First-principles data

| compound | symmetry | case | method | result |
|---|---|---|---|---|
| NaSrRhF6 | P312 | - | SevenNet-l3i5 (machine-learned potential) | formation enthalpy -2.7 eV atom⁻¹ |
| MgBe5NiO8 | Immm | - | HSE12 | V/N 7 A^3/atom |
| In2 Rh2 Sn1 | P4/mbm, no. 127 | - | HSE06 | electronic DOS in a window of about ±0.2 eV centered on the Fermi energy 0.357 states/eV per atom |
| Hf1 S2 Te2 Zr1 | - | Hf-site Sc in a sheet, 1 in every 6 substituted | r2SCAN | ΔE_sub -0.4 eV |
| Co1 P2 Rh4 Sr1 | Immm, no. 71 | - | PET-OMat-S (machine-learned potential) | transverse sound velocity v_t of the polycrystalline aggregate 2.739 km s⁻¹; elastic Debye temperature θ_D 366.7 K |
| ordered WS1.5Se0.5 | P21/m, no. 11 | nanosheet, 1L | HSE06@PBE | theoretical electronic band gap 2.3 eV |
| Au2 In1 Zn2 | P4/mbm, no. 127 | - | r2SCAN+D3(BJ) | electronic DOS in a window of about ±0.4 eV centered on the Fermi energy 0.290 states/eV per atom |
| Al2 Ti3 W3 | R32, no. 155 | - | SevenNet-l3i5 (machine-learned potential) | V/N 15 A^3/atom |